{"formula": "ZrNbO4", "sg": "C2/m", "case": "(001) slab, O-terminated, with NbO2 beneath, from the bulk band edges", "xc": "DFT-HSE06", "valence band maximum below the vacuum level [eV]": 3.51}
{"formula": "SrS", "sg": "Pm-3m", "case": "(111) surface, ending in half a plane of S over Sr, from the bulk band edges", "xc": "DFT-r2SCAN", "valence band maximum below the vacuum level [eV]": 4.51}
{"formula": "ZnTiN2 (zinc titanium nitride)", "sg": "I-42d", "case": "(101) slab, terminated by a half layer of N, with Zn beneath, from the bulk band edges", "xc": "DFT-HSE06", "valence band maximum below the vacuum level [eV]": 6.68}
{"formula": "BaTi2O5 (barium dititanate)", "sg": "C2/m", "case": "(100) slab, O-terminated, with TiO beneath, from the bulk band edges", "xc": "DFT-r2SCAN", "valence band maximum below the vacuum level [eV]": 6.10}
{"formula": "C16H12NiO12", "sg": "P-1", "case": "(1-11) slab, terminated by H2O (out of H2O2), with a half layer of H, O (out of H2O2) and H2O beneath, from the bulk band edges", "xc": "r2SCAN+rVV10", "valence band maximum below the vacuum level [eV]": 5.68}
{"formula": "MgZnS2", "sg": "Pna21", "case": "(110) surface, ending in ZnS over MgS, from the bulk band edges", "xc": "DFT-r2SCAN", "valence band maximum below the vacuum level [eV]": 6.54}
{"formula": "MgCr3O9", "sg": "Cc", "case": "(11-2) surface, ending in O over O, half a plane of O and CrO, from the bulk band edges", "xc": "DFT-HSE06", "valence band maximum below the vacuum level [eV]": 8.32}
{"formula": "Cs2TaCl6", "sg": "Fm-3m", "case": "(111) slab, Cs-terminated, with 3 Cl beneath, from the bulk band edges", "xc": "DFT-HSE06", "valence band maximum below the vacuum level [eV]": 4.51}
{"formula": "Ba2Zn3As2O2", "sg": "I4/mmm", "case": "(103) surface, ending in half a plane of ZnO over BaZn, from the bulk band edges", "xc": "DFT-r2SCAN", "valence band maximum below the vacuum level [eV]": 3.39}
{"formula": "β-tellurium dioxide", "case": "(001) slab, Te-terminated, with 2 O beneath, from the bulk band edges", "xc": "DFT-HSE06", "valence band maximum below the vacuum level [eV]": 5.79}
{"formula": "BaNb2O3(PO4)2", "sg": "R-3c", "case": "(10-14) slab, O-terminated, with O, O and Nb beneath, from the bulk band edges", "xc": "DFT-HSE06", "valence band maximum below the vacuum level [eV]": 10.19}
{"formula": "La3CrN5", "sg": "I4/mcm", "case": "(101) slab, terminated by a half layer of N, with N and La beneath, from the bulk band edges", "xc": "DFT-r2SCAN", "valence band maximum below the vacuum level [eV]": 3.76}
{"formula": "C20H32CdN4O6S2", "sg": "P-1", "case": "(110) slab, OH2-terminated, with OH2 and CH beneath, from the bulk band edges", "xc": "DFT-HSE06", "valence band maximum below the vacuum level [eV]": 6.64}
{"formula": "Sr4FeSbO8", "sg": "Cmmm", "case": "(010) slab, terminated by 2 O, with 2 Sr beneath, from the bulk band edges", "xc": "DFT-HSE06", "valence band maximum below the vacuum level [eV]": 4.38}
{"formula": "EuBi2O4Br", "sg": "P4/mmm", "case": "(102) slab, O-terminated, with O and Bi beneath, from the bulk band edges", "xc": "DFT-HSE06", "valence band maximum below the vacuum level [eV]": 6.32}
{"formula": "BaSn3O4", "sg": "P-62c", "case": "(21-30) surface, ending in Sn (out of Sn2O2) over Sn, 2 O, Sn (out of BaSnO), 2 O, 2 Sn (out of Sn2O2), Sn and BaO, from the bulk band edges", "xc": "DFT-HSE06", "valence band maximum below the vacuum level [eV]": 5.25}
{"formula": "Sr3PdIrO6", "sg": "C2/c", "case": "(110) surface, ending in Pd over O, from the bulk band edges", "xc": "DFT-HSE06", "valence band maximum below the vacuum level [eV]": 4.42}
{"formula": "alpha-NaFeO2-type SrHfN2", "case": "(21-34) slab, SrHfN2-terminated, with SrHfN2 beneath, from the bulk band edges", "xc": "DFT-HSE06", "valence band maximum below the vacuum level [eV]": 3.27}
{"formula": "beta-K2SO4-type cesium tetrachlorozincate", "case": "(100) slab, Cs-terminated, with 2 Cl, Cl, Zn and Cs beneath, from the bulk band edges", "xc": "r2SCAN+rVV10", "valence band maximum below the vacuum level [eV]": 7.07}
{"formula": "BaLa2PdO5", "sg": "P4/mbm", "case": "(100) slab, La-terminated, with 2 O beneath, from the bulk band edges", "xc": "DFT-HSE06", "valence band maximum below the vacuum level [eV]": 4.49}
{"formula": "Ge4Se3S", "sg": "P-1", "case": "(-112) slab, terminated by 2 Se, with Se beneath, from the bulk band edges", "xc": "r2SCAN+rVV10", "valence band maximum below the vacuum level [eV]": 5.31}
{"formula": "Sr4Nb2O9", "sg": "P6_3/m", "case": "(10-10) slab, terminated by 2 Sr (out of Sr2Nb2), with 2 O, O, O, 2 Nb (out of Sr2Nb2) and 2 O beneath, from the bulk band edges", "xc": "DFT-HSE06", "valence band maximum below the vacuum level [eV]": 4.94}
{"formula": "Cs2HfF6 (cesium hexafluorohafnate)", "sg": "P-3m1", "case": "(10-10) slab, Cs-terminated, with F beneath, from the bulk band edges", "xc": "DFT-r2SCAN", "valence band maximum below the vacuum level [eV]": 7.74}
{"formula": "MgCd4Se5", "sg": "R3m", "case": "(01-120) surface, ending in MgCd4Se5 over MgCd4Se5, from the bulk band edges", "xc": "DFT-HSE06", "valence band maximum below the vacuum level [eV]": 6.28}